Calculated properties

We ran PBEsol (partly with r²SCAN force constants) + T-matrix and Boltzmann transport on Hf incorporated on the C sublattice (Hf_{C}) in 3C-silicon carbide (neutral, Hf relaxed off the site, like an interstitial beside a vacancy, 1e20 defects/cm³) (remark: the same calculation in r2SCAN missed its lab check; from a small supercell, whose images affect the defect strongly) and found that its average phonon-defect relaxation rate 1/τ at 2 THz, mass mismatch only is 4.4 ns⁻¹, its average phonon-defect relaxation rate 1/τ at 3 THz, mass mismatch only is 63 ns⁻¹, its average phonon-defect relaxation rate 1/τ at 4 THz, mass mismatch only is 750 ns⁻¹, its average phonon-defect relaxation rate 1/τ at 6 THz, mass mismatch only is 120 ns⁻¹, its average phonon-defect relaxation rate 1/τ at 8 THz, mass mismatch only is 66 ns⁻¹ and its average phonon-defect relaxation rate 1/τ at 12 THz, mass mismatch only is 94 ns⁻¹.
We ran HSE06 (partly with r²SCAN force constants) + T-matrix and Boltzmann transport on Cd incorporated on the Al sublattice (Cd_{Al}) in α-aluminum oxide (space group R-3c, rhombohedral) (charge -1, no free-carrier scattering, 1e20 defects/cm³) (remark: the same calculation in r2SCAN missed its lab check on dopants that give free carriers) and found that its average phonon-defect relaxation rate 1/τ at 2 THz, mass mismatch only is 0.99 ns⁻¹, its average phonon-defect relaxation rate 1/τ at 3 THz, mass mismatch only is 8.5 ns⁻¹, its average phonon-defect relaxation rate 1/τ at 4 THz, mass mismatch only is 73 ns⁻¹, its average phonon-defect relaxation rate 1/τ at 6 THz, mass mismatch only is 160 ns⁻¹, its average phonon-defect relaxation rate 1/τ at 8 THz, mass mismatch only is 77 ns⁻¹ and its average phonon-defect relaxation rate 1/τ at 12 THz, mass mismatch only is 41 ns⁻¹.
When P incorporated on the Ge sublattice (P_{Ge}) in zincblende GeSi (space group F-43m, cubic) (ordered model, charge +1, no free-carrier scattering, 1e20 defects/cm³) is calculated with r²SCAN + T-matrix and Boltzmann transport (remark: this method missed its lab check on dopants that give free carriers; the real, disordered material conducts heat much less well), the average phonon-defect relaxation rate 1/τ at 0.5 THz, mass mismatch only is 0.0031 ns⁻¹, the average phonon-defect relaxation rate 1/τ at 1 THz, mass mismatch only is 0.051 ns⁻¹, the average phonon-defect relaxation rate 1/τ at 1.5 THz, mass mismatch only is 0.27 ns⁻¹, the average phonon-defect relaxation rate 1/τ at 2 THz, mass mismatch only is 0.98 ns⁻¹, the average phonon-defect relaxation rate 1/τ at 3 THz, mass mismatch only is 9.5 ns⁻¹ and the average phonon-defect relaxation rate 1/τ at 4 THz, mass mismatch only is 37 ns⁻¹.
We ran r²SCAN + T-matrix and Boltzmann transport on In on B's site in cubic BAs (space group F-43m) (neutral, 1e20 defects/cm³) (remark: this method missed its lab check) and found that its average phonon-defect relaxation rate 1/τ at 1.5 THz, mass mismatch only is 0.55 ns⁻¹, its average phonon-defect relaxation rate 1/τ at 2 THz, mass mismatch only is 2.2 ns⁻¹, its average phonon-defect relaxation rate 1/τ at 3 THz, mass mismatch only is 30 ns⁻¹, its average phonon-defect relaxation rate 1/τ at 4 THz, mass mismatch only is 130 ns⁻¹, its average phonon-defect relaxation rate 1/τ at 6 THz, mass mismatch only is 35 ns⁻¹ and its average phonon-defect relaxation rate 1/τ at 8 THz, mass mismatch only is 48 ns⁻¹.
When In incorporated on the Ga sublattice (In_{Ga}) in wurtzite gallium nitride (space group P6_3mc, hexagonal) (neutral, 1e20 defects/cm³) is calculated with HSE06 (partly with r²SCAN force constants) + T-matrix and Boltzmann transport (remark: the same calculation in r2SCAN missed its lab check), the average phonon-defect relaxation rate 1/τ at 1 THz, mass mismatch only is 0.019 ns⁻¹, the average phonon-defect relaxation rate 1/τ at 1.5 THz, mass mismatch only is 0.11 ns⁻¹, the average phonon-defect relaxation rate 1/τ at 2 THz, mass mismatch only is 0.40 ns⁻¹, the average phonon-defect relaxation rate 1/τ at 3 THz, mass mismatch only is 3.6 ns⁻¹, the average phonon-defect relaxation rate 1/τ at 4 THz, mass mismatch only is 30 ns⁻¹ and the average phonon-defect relaxation rate 1/τ at 6 THz, mass mismatch only is 20 ns⁻¹.
When Mo incorporated on the Ga sublattice (Mo_{Ga}) in zincblende gallium arsenide (space group F-43m, cubic) (charge +1, 2 unpaired electrons, no free-carrier scattering, 1e20 defects/cm³) is calculated with r²SCAN + T-matrix and Boltzmann transport (remark: this method missed its lab check on dopants that give free carriers; leaves out scattering by the defect's spin or reorientation), the average phonon-defect relaxation rate 1/τ at 0.5 THz, mass mismatch only is 0.0016 ns⁻¹, the average phonon-defect relaxation rate 1/τ at 1 THz, mass mismatch only is 0.034 ns⁻¹, the average phonon-defect relaxation rate 1/τ at 1.5 THz, mass mismatch only is 0.32 ns⁻¹, the average phonon-defect relaxation rate 1/τ at 2 THz, mass mismatch only is 3.1 ns⁻¹, the average phonon-defect relaxation rate 1/τ at 3 THz, mass mismatch only is 4.2 ns⁻¹ and the average phonon-defect relaxation rate 1/τ at 4 THz, mass mismatch only is 0.79 ns⁻¹.
We ran PBEsol (partly with r²SCAN force constants) + T-matrix and Boltzmann transport on Hf incorporated on the Zn sublattice (Hf_{Zn}) in B4 zinc oxide (charge +2, no free-carrier scattering, 1e20 defects/cm³) (remark: the same calculation in r2SCAN missed its lab check on dopants that give free carriers; the change in the bonds probably reaches beyond the atoms calculated) and found that its average phonon-defect relaxation rate 1/τ at 1.5 THz, mass mismatch only is 7.5 ns⁻¹, its average phonon-defect relaxation rate 1/τ at 2 THz, mass mismatch only is 64 ns⁻¹, its average phonon-defect relaxation rate 1/τ at 3 THz, mass mismatch only is 27 ns⁻¹ and its average phonon-defect relaxation rate 1/τ at 4 THz, mass mismatch only is 22 ns⁻¹.
When P incorporated on the O sublattice (P_{O}) in indium gallium zinc oxide (ZnInGaO4) (space group R3m, rhombohedral) (ordered model, (3 Ga + 1 Zn)-coordinated O site, charge +1, P relaxed off the site, no free-carrier scattering, 1e20 defects/cm³) is calculated with HSE06 (partly with r²SCAN force constants) + T-matrix and Boltzmann transport (remark: the same calculation in r2SCAN missed its lab check on dopants that give free carriers; the real, disordered material conducts heat much less well), the average phonon-defect relaxation rate 1/τ at 0.5 THz, mass mismatch only is 0.00024 ns⁻¹, the average phonon-defect relaxation rate 1/τ at 1 THz, mass mismatch only is 0.0038 ns⁻¹, the average phonon-defect relaxation rate 1/τ at 1.5 THz, mass mismatch only is 0.019 ns⁻¹, the average phonon-defect relaxation rate 1/τ at 2 THz, mass mismatch only is 0.053 ns⁻¹, the average phonon-defect relaxation rate 1/τ at 3 THz, mass mismatch only is 0.33 ns⁻¹ and the average phonon-defect relaxation rate 1/τ at 4 THz, mass mismatch only is 0.95 ns⁻¹.